Ag2PdSn(11-20) (P-6m2, no. 187), 9.0 Å film by DFT-HSE06 → work function 4.22 eV
MgSc4Ag5 (P4/mmm), (101) surface, 9.8 Å film by DFT-HSE06 → work function 3.57 eV
AuBiCuIn(11-20) (P3m1, no. 156), 8.7 Å film by DFT-HSE06 → work function 4.38 eV
GeTh2, (101)-cut slab, about 12 Å thick, with Zn for the outermost Ge by SG4 → work function 3.08 eV